First-principles data

Q: What does r²SCAN with spin–orbit coupling give for Pb<sub>2</sub>Hg<sub>4</sub>O(NO<sub>3</sub>)<sub>6</sub> in Fd-3m?
A: The r2SCAN gap with the coupling is 2.46 eV.